DFT results

formula  case  functional  remark  result
N on O's site in amorphous In-Zn oxide (In:Zn = 1:3)  at an O site originally bonded to Zn at 1.93 Å, Zn at 2.02 Å, Zn at 2.03 Å, In at 2.11 Å  DD-PBE0  a learned potential made the glass; not checked against measurements, and a related check on crystals missed; a single hole may be bound too weakly; one site in one model  effective U parameter (correlation energy) -0.13 eV
clean p(2×2)-reconstructed Si(100) surface with asymmetric dimers  band of the rock of CH2 bonded to C and N (mixed with the rock of CH3 bonded to C; 4 modes per cell) at the reacting site after the step Hf(NEtMe)4 → Hf(NEtMe)3* + NEtMe*, 1.2 nm² cell  PBEsol  not checked against measurements; the product may have lower forms; rough, from few k-points  infrared band strength per cell, summed over the two in-plane axes 28 km/mol